Computed values

CH₃CO* → CH₃C* + O* on Ir(211) by RPBE//rev-vdW-DF2 -> activation barrier from the adsorbed reactant 1.58 eV
CH₃CH(ads) → CH₃C(ads) + H(ads) on TiSi(210) (Si termination, b < c < a setting) by rev-vdW-DF2 (remark: this method missed its lab check) -> activation barrier from the adsorbed reactant 0.91 eV
cyclo[CCH(O)CH₂CH₂CCHCH₂CH]* → cyclo[CCH(O)CH₂CH₂CCHCHCH]* + H* on Rh(111) by rev-vdW-DF2 (remark: this method missed its lab check) -> activation barrier from the adsorbed reactant 0.54 eV
CCHCHCHCC* dissociation to CCCHCHCC* + H* on the NiAl(110) surface exposing both Al and Ni by r2SCAN+rVV10//rev-vdW-DF2 (remark: the same calculation in rev-vdW-DF2 missed its lab check) -> activation barrier from the adsorbed reactant 0.96 eV
reaction Ti(N(CH3)2)Cl* → TiCl* + N(CH3)2* on Si-terminated C54-TiSi2(111) by rev-vdW-DF2 (remark: this method missed its lab check) -> activation barrier from the adsorbed reactant 0.15 eV
dissociation of adsorbed (CH₃)₂NNH₂ into adsorbed CH₃N(CH₂)NH₂ and H on Ru(0001) at an EtCp precoverage of 1.9 nm⁻², 1.59 nm² cell by RPBE//rev-vdW-DF2 (remark: the reactant is unbound in this method, so this means little) -> activation barrier from the adsorbed reactant 1.05 eV
the reaction Sc(CH3CH(CH2)CH3)Cl2* → ScCl2* + CH3CH(CH2)CH3* on Al/Sc-terminated Al3Sc(111) by RPBE//rev-vdW-DF2 (remark: an earlier saddle may be higher) -> activation barrier from the adsorbed reactant 0.34 eV
the reaction Ta(C2H4)I4* → TaI4* + C2H4* on Al-terminated Al3Ta(110) by optB88-vdW//rev-vdW-DF2 (remark: the same calculation in rev-vdW-DF2 missed its lab check) -> activation barrier from the adsorbed reactant 0.26 eV
H atom transfer from adsorbed SiH₂N(CH₃)₂ to the Si-terminated (112) surface of tetragonal WSi₂, leaving SiHN(CH₃)₂* by RPBE//rev-vdW-DF2 -> activation barrier from the adsorbed reactant 0.53 eV
splitting of chemisorbed or physisorbed CHCHCCH into CHCHC* + CH* on aluminum-terminated θ-CuAl₂(001) by rev-vdW-DF2 (remark: this method missed its lab check) -> activation barrier from the adsorbed reactant 1.17 eV
reaction Ni(cyclo[CCHCHCHCH])(NO)* → Ni(NO)* + cyclo[CCHCHCHCH]* on Ni-terminated δ-Ni2Si(100) (axes b < a < c) by optB88-vdW//rev-vdW-DF2 (remark: the same calculation in rev-vdW-DF2 missed its lab check) -> activation barrier from the adsorbed reactant 0.65 eV
cyclo[C(CH₂CH₃)CH₂CH₂CHCHCH]* → cyclo[C(CH₂CH₃)CH₂CHCHCHCH]* + H* on Mo(321) by rev-vdW-DF2 (remark: this method missed its lab check) -> activation barrier from the adsorbed reactant 0.43 eV, energy of the transition state relative to the gas-phase reactant -2.55 eV
*Al(CH₃)Cl₂ → *AlCl₂ + *CH₃ on the Al-terminated (110) facet of Al₃Ti by rev-vdW-DF2 (remark: this method missed its lab check; the top lies below the separated reactants or products) -> activation barrier from the adsorbed reactant 0.35 eV, energy of the transition state relative to the gas-phase reactant -1.42 eV
the reaction MoO2Cl* → MoO2* + Cl* on Mo/Si-terminated tetragonal MoSi2(110) by r2SCAN+rVV10//rev-vdW-DF2 (remark: the same calculation in rev-vdW-DF2 missed its lab check; the barrier may be too low, as DFT didn't follow the whole path; the saddle is mainly another motion than the bond's breaking) -> activation barrier from the adsorbed reactant 0.91 eV
*Mo(HBr)(NH)Br₂ → *Mo(NH)Br₂ + *HBr on β-Mo₂N(001) (Mo/N-terminated) by r2SCAN+rVV10//rev-vdW-DF2 (remark: the same calculation in rev-vdW-DF2 missed its lab check; the saddle has no imaginary mode on a rigid slab) -> activation barrier from the adsorbed reactant 0.25 eV
the reaction SiHI3* → SiHI2* + I* on Cu(111) by rev-vdW-DF2 (remark: this method missed its lab check; it probably has a faster way to split; a reactant or product has no intact minimum) -> activation barrier from the adsorbed reactant 0.02 eV, energy of the transition state relative to the gas-phase reactant -0.85 eV
AlFI₃* dissociation to AlI₃* + F* on the RhAl(110) surface exposing both Al and Rh by rev-vdW-DF2 (remark: this method missed its lab check; an adsorbate has partly split; only an estimate, as no saddle converged; further bonds break past the saddle) -> activation barrier from the adsorbed reactant 1.29 eV
the reaction CH3CH2CH3* → CH3CH2CH2* + H* on N-terminated ε-TaN(10-11) by RPBE//rev-vdW-DF2 -> activation barrier from the adsorbed reactant 0.48 eV, energy of the transition state relative to the gas-phase reactant 0.47 eV
PF* + * → F* + P* on Si-terminated CoSi₂(111), with * a surface site by RPBE//rev-vdW-DF2 -> activation barrier from the adsorbed reactant 0.41 eV
dissociation of adsorbed SiH₂F into adsorbed SiH₂ and an adsorbed F atom on Si-terminated PtSi(011) (axes b < a < c) by RPBE//rev-vdW-DF2 -> activation barrier from the adsorbed reactant 0.85 eV
cyclopentadienyl formation via cyclo[CH(SiH₂)CHCHCHCH]* → C5H5* + SiH₂* on MnP-type RhSi(011) with Si termination (lattice constants b < a < c) by RPBE//rev-vdW-DF2 -> activation barrier from the adsorbed reactant 0.66 eV
the reaction SiHOC(CH3)(CHC(CH3)(O))* → acac* + SiH* on Ni/Si-terminated NiSi(111), acac: acetylacetonate by rev-vdW-DF2 (remark: this method missed its lab check) -> activation barrier from the adsorbed reactant 0.53 eV
SiClF₃* → SiF₃* + Cl* on the Si-terminated Mo₃Si(110) surface by RPBE//rev-vdW-DF2 (remark: the reactant is unbound in this method, so this means little) -> activation barrier from the adsorbed reactant 0.72 eV
reaction cyclo[CH2CH2CH2CH2CH2]* → cyclo[CH2CH2CH2CH2CH]* + H* on Al-terminated γ-TiAl(110) by r2SCAN+rVV10//rev-vdW-DF2 (remark: the same calculation in rev-vdW-DF2 missed its lab check; the slab's lower magnetic state isn't used) -> activation barrier from the adsorbed reactant 1.45 eV, energy of the transition state relative to the gas-phase reactant 1.10 eV